monoclinic Li2Si2Se5 (No. 4) | r²SCAN+rVV10 | calculated band gap: 2.65 eV